First-principles data

Formula	Space group	Functional	Electron mass (in the ab plane) [m_e]	Electron mass (along c) [m_e]
TbDyCu2O4	P-3m1	r2SCAN	0.74	0.87